Computed values

| Formula | Symmetry | Case | Theory | Density of electronic states g(E) within roughly 0.4 eV on either side of the Fermi level [states/eV per atom] |
|---|---|---|---|---|
| V2S5 | P21/m | +1% uniaxial strain along [010] | rMS-RPBEl | 0.191 |